Simulation summary

monoclinic Ti-Co-Cu compound Ti<sub>6</sub>CoCu<sub>5</sub> in C2/m, #12, (001) surface, 12.6 Å film / r²SCAN (remark: doubtful) / work function Φ 4.06 eV
Cr3Si-type trimolybdenum silicide / r2SCAN-L / average DOS within approximately ±0.4 eV of the Fermi level 0.489 states/eV per atom
monoclinic Sn<sub>2</sub>SiGe<sub>2</sub> in Cm, #8, phosphorus-on-germanium substitution (next to 1 Ge, 1 Si and 2 Sn), 25% P / r2SCAN+rVV10 / average DOS within approximately ±0.4 eV of the Fermi level 0.240 states/eV per atom
tetragonal Nb-W-Al compound Nb<sub>5</sub>W<sub>4</sub>Al in P4/mmm, #123, neutral aluminum-on-tungsten antisite (14-fold site), 40-atom cell / optB86b-vdW / average DOS within approximately ±0.4 eV of the Fermi level 0.680 states/eV per atom
tetragonal Ti-Nb-Co compound Ti<sub>2</sub>NbCo in P4/mmm, #123 / PET-OMat-S (machine-learned potential) / enthalpy of formation -0.18 eV per atom
cubic manganese nickel sulfide MnNi<sub>3</sub>S<sub>4</sub> in P-43m, #215, silver-on-manganese substitution, 1 in 4 / r2SCAN+rVV10 (remark: doubtful) / average DOS within approximately ±0.4 eV of the Fermi level 0.728 states/eV per atom / spin polarization around the Fermi energy 21.74 % / total spin moment m<sub>s</sub> of the cell 1.035 μB / largest local spin magnetic moment μ<sub>spin</sub> 1.776 μB
TlCr5Se8 in C2/m, neutral Se-on-Cr antisite (site 1 of 3), 28-atom cell, from the pure elements / PBEsol (remark: doubtful: it relaxed to a cell whose proportions differ from the given one's by over 8%) / defect formation energy 2.28 eV
monoclinic niobium tungsten vanadium carbide Nb<sub>3</sub>WV<sub>2</sub>C<sub>6</sub> in Pm, #6, tantalum-on-niobium substitution (site 3 of 3), 1 in 6 / rMS-RPBEl (remark: doubtful: it includes the strain energy of another functional's geometry) / energy of substitution -0.02 eV